Computed values

aluminum antimonide [No. 216], Ga on Al's site at the Al core of the 30° Shockley partial, Burgers vector 1/6⟨112⟩, line along ⟨110⟩, glide plane (111), core structure: glide set, with its core atoms paired along the line, one defect per 17.5 Å of line; r2SCAN (remark: this method missed its lab check in Si); Eb to the dislocation (Eb > 0 attractive), EF − E_VBM = 0.14 eV: 0.21 eV; Eb to the dislocation (Eb > 0 attractive), EF − E_VBM = 1 eV: 0.21 eV
indium phosphide [No. 216], Fe on In's site at the In core of the 90° Shockley partial, Burgers vector 1/6⟨112⟩, line along ⟨110⟩, glide plane (111), core structure: glide set, with the double-period reconstruction, one defect per 16.7 Å of line; r2SCAN (remark: this method missed its lab check in Si; includes the potential of a charged line, which depends on the cell); dislocation binding energy (positive = attractive), EF at 64% of the gap above the VBM, charge +1 at the core and -1 in the bulk: 0.48 eV; defect–dislocation interaction energy at defect charge q = -1, with attraction counted as positive: -0.16 eV
gallium arsenide [No. 216], interstitial Li at the Ga core of the 30° Shockley partial, Burgers vector 1/6⟨112⟩, line along ⟨110⟩, glide plane (111), core structure: glide set, with its core atoms paired along the line, one defect per 16.0 Å of line; HSE06 on r2SCAN geometries (remark: the same calculation in r2SCAN missed its lab check in Si; includes the potential of a charged line, which depends on the cell); Eb to the dislocation (Eb > 0 attractive), EF − E_VBM = 0.42 eV: 0.70 eV; Eb to the dislocation (Eb > 0 attractive), EF − E_VBM = 1.27 eV: 0.70 eV
zinc telluride [No. 216], interstitial Na at the Te core of the 30° Shockley partial, Burgers vector 1/6⟨112⟩, line along ⟨110⟩, glide plane (111), lowest core structure found, one defect per 17.3 Å of line; r2SCAN (remark: this method missed its lab check in Si; includes the potential of a charged line, which depends on the cell); defect–dislocation interaction energy at defect charge q = +1, with attraction counted as positive: 0.92 eV